Calculated properties

We ran PET-OMat-S (machine-learned potential) on hexagonal HfCu2Al (P63/mmc) and found that its shear modulus (VRH average) is 71.22 GPa, its Hill Young's modulus EH is 180.6 GPa, its elastic modulus C11 is 224.7 GPa, its elastic modulus C12 is 94.70 GPa, its elastic modulus C13 is 72.47 GPa and its elastic modulus C33 is 239.8 GPa.

We ran HISS on an orthorhombic ordered Cd0.5Hg0.5S0.5Se0.5(100) slab (Pmn21) (10.6 Å thick film) and found that its computed electronic band gap is 2.19 eV.

We ran hybrid DFT (HSE06) on a tetragonal LaAg2Zn2(100) slab (I4/mmm) (6.4 Å thick film) and found that its computed electronic band gap is 0.00 eV.

We ran BLYP on the (110) surface of CaIrO3 (Cmcm) (12.1 Å film) and found that its DOS near EF (about ±0.2 eV) is 0.555 states/eV per atom.

When orthorhombic Ti5Si2N3 (Immm) is calculated with DFT-PBEsol, the DOS near EF (about ±0.4 eV) is 0.651 states/eV per atom and the highest Γ-point phonon frequency of the simulation cell is 696.5 cm^-1.

When Zr8Ni (I4/mmm) is calculated with r2SCAN+rVV10, the DOS near EF (about ±0.4 eV) is 1.386 states/eV per atom.

When a Mg substitutional on In (Mg_{In}) (site 1 of 2) in orthorhombic Ca2In3 (Fdd2) (substituted fraction x = 1/18) is calculated with DFT (r2SCAN), the unit-cell edge length a is 10.95 Å, the lattice parameter b is 16.24 Å, the c lattice constant is 6.396 Å, the doped-site bond distance d_avg, averaged over the 10 nearest neighbours is 3.333 Å and the volume change per atom is 0.495 %.

When a neutral Au monovacancy (V_{Au}) (14-fold site) in tetragonal Sc5RhAu4 (P4/mmm) (40-atom cell, μi = μi(pure element)) is calculated with r2SCAN+SOC (remark: doubtful: it includes the strain energy of another functional's geometry), the defect formation enthalpy ΔHf is 1.99 eV.

When an orthorhombic TiMoAl2(010) slab (Imm2) (12.6 Å thick film) is calculated with r2SCAN+SOC, the surface energy per unit area is 1.98 J/m2.

We ran hybrid DFT (HSE06) on tetragonal Pt8Cu (I4/mmm) and found that its DOS near EF (about ±0.4 eV) is 0.783 states/eV per atom.

When an orthorhombic In2AlSb3(100) slab (Pmmn) (12.5 Å thick film) is calculated with SOGGA, the E_vac − EF is 4.15 eV.

We ran PET-OMAD-S (machine-learned potential) on full-Heusler Sr2AuBi and found that its formation energy per atom is -0.84 eV/atom.

We ran PET-MAD-S 1.6 (machine-learned potential) on monoclinic ordered LiSr0.5Ca0.5MgSiN3 (C2) and found that its mean atomic volume is 12.0 Å^3/atom.

We ran DFT (r2SCAN) on monoclinic Ti2TaSi4Ge2 (C2) and found that its ρ is 6.717 g/cc, its nearest-neighbor distance averaged over all atoms is 2.587 Å, its unit-cell edge length a is 4.801 Å, its lattice parameter b is 8.286 Å, its c lattice constant is 6.640 Å and its ∠(a, c) of the conventional cell is 90.12 degrees.

When a tetragonal RhCo4Ga5(110) slab (P4/mmm) (8.2 Å thick film) is calculated with DFT (LDA), the total magnetic moment per atom is 0.00 μB/atom.

When a Ca substitutional on Pt (Ca_{Pt}) in rhombohedral PtTe (R-3m) (with 7.14% calcium) is calculated with hybrid DFT (HSE06), the DOS near EF (about ±0.4 eV) is 0.425 states/eV per atom.

When a neutral Al monovacancy (V_{Al}) (site 4 of 5) in monoclinic NiAg4Al5 (Pm) (40-atom cell, μi = μi(pure element)) is calculated with DFT-PBEsol, the defect formation enthalpy ΔHf is 0.70 eV.

We ran r2SCAN+rVV10 on a Zr substitutional on Ca (Zr_{Ca}) in hexagonal CaNi3Al2 (P6/mmm) (substituted fraction x = 1/6) and found that its energy of substitution is -0.27 eV.

We ran r2SCAN+rVV10 on I substituting for Te (site 6 of 7) in Mo3VSeTe7 (P3m1) (1 in 21) (remark: doubtful: the moment doesn't fit the electron count, so bands are partly filled on this k-mesh) and found that its computed energy gap between occupied and unoccupied states is 0.000 eV.

We ran DFT (r2SCAN) on tetragonal Mn2In3 (P4/m) (remark: not the ground state) and found that its total magnetic moment per atom is 1.61 μB/atom.

When monoclinic Nb2ReWSe8 (Cm) is calculated with r2SCAN+rVV10 (remark: doubtful: it includes the strain energy of another functional's geometry), the formation energy per atom is -0.77 eV/atom.

When MgLaZn2In (I-4m2) is calculated with PET-MAD-S 1.6 (machine-learned potential), the formation energy per atom is -0.46 eV/atom.

When tetragonal Hf2Ir2CoNiAl2 (P-4m2) is calculated with TM, the total magnetic moment per atom is 0.15 μB/atom.

We ran rVV10 on CoTeBr (Pmmn) and found that its total magnetic moment per atom is 0.03 μB/atom.